First-principles data

At the r²SCAN+rVV10 level, single V adatom on a free-standing h-BN monolayer containing a divacancy (where it lands) shows a Bader charge of V of 1.28 e, a Hirshfeld magnetic moment of V of 2.48 μ_B, a total magnetic moment of 3 μ_B, a minimum V–N distance of 1.90 Å and a minimum V–B distance of 2.32 Å.